* monoclinic Ga11Al [Cm, monoclinic]: r2SCAN volume per atom 21.8 Å3/atom